First-principles data

At the LDA level, Ca₃Hg₂As₂P₂ in Cm (remark: doubtful: it includes the strain energy of another functional's geometry) shows a heat of formation of -0.8 eV/atom. According to r2SCAN, Sc₅ZrRh₄ in P4/mmm has a heat of formation of -0.9 eV/atom. At the SevenNet-l3i5 (machine-learned potential) level, LiSbO₂ in P2₁/m shows a heat of formation of -1.6 eV/atom. At the PBEsol level, AlGaTe₅ in I-4 shows a heat of formation of -0.2 eV/atom.